Simulation summary

- Fe2Co3Ni3 (Fmmm): DFT-PBEsol magnetic moment per atom 1.48 Bohr magnetons per atom
- Ni3PdCo3Fe (P-4m2, no. 115), +1.2% uniaxial strain parallel to [001]: DFT-PBEsol magnetic moment per atom 1.22 Bohr magnetons per atom
- PrBi2O4Br (P4/mmm), on the lattice of PrBi2O4I: DFT-HSE06 magnetic moment per atom 0.25 Bohr magnetons per atom
- SrMnC2O6 (R-3m): DFT-r2SCAN magnetic moment per atom 0.00 Bohr magnetons per atom
- FeAlBi2O6 (Cm, no. 8), same cell size and shape as Bi2RuFeO6: revTPSS magnetic moment per atom 0.50 Bohr magnetons per atom
- Cu4O3 (I41/amd), +2.4% biaxial strain in the (001) plane: DFT (LDA) magnetic moment per atom 0.08 Bohr magnetons per atom
- Pr2CdTiO6 (Fm-3m), on the lattice of Pr2CoTiO6: DFT-PBEsol (remark: doubtful) magnetic moment per atom 0.40 Bohr magnetons per atom
- InMnO3 (P63/mmc), -1.6% biaxial strain in the (0001) plane: PBE+U (remark: not the ground state) magnetic moment per atom 0.80 Bohr magnetons per atom
- Fe2OS (P-6m2, no. 187), under 10 GPa: optB88-vdW magnetic moment per atom 0.68 Bohr magnetons per atom
- MnFe (Pm-3m, no. 221), under 10 GPa: DFT-PBEsol magnetic moment per atom 1.50 Bohr magnetons per atom
- HfTi2VO8 (Cm): DFT-r2SCAN magnetic moment per atom 0.08 Bohr magnetons per atom
- Co5Fe3B4 (Amm2, no. 38): DFT-PBE magnetic moment per atom 0.92 Bohr magnetons per atom